First-principles data

compound & case & functional & remark & ΔE_ads relative to the clean surface (positive = weaker adsorption) [eV] \\
\hline
MoCp2Cl2 adsorbed on Mo(110) precovered with 14.3 Zn per nm² & 1.75 nm² cell & optB88-vdW//rev-vdW-DF2 & the same calculation in rev-vdW-DF2 missed its lab check on clean surfaces; an adsorbed state may be short-lived; it may split as it lands; the clean surface was searched harder than the layer; it binds differently on the clean surface & 1.72 \\
I adatom on Cp-covered Ru(0001) (1.9 Cp nm⁻²) & 1.59 nm² cell & RPBE//rev-vdW-DF2 & the same calculation in rev-vdW-DF2 missed its lab check on clean surfaces; the clean surface's cell may differ in width & 0.20 \\